{"compound": "H2Pb2SOI2", "space_group": "Cm", "method": "DFT-r2SCAN", "remark": "doubtful: it includes the strain energy of another functional's geometry", "energy of mixing from HPbOI and HPbSI in the C2/m structure [meV/atom]": 46.44}